GGA-PBEsol run on HgPbGe4Se4Te2 (Cm) (remark: doubtful: the cell and its end members may not have kept one structure) finished: formation energy referenced to the P3m1 phases of PbGe2Se2Te and HgGe2Se2Te = 5.900 meV/atom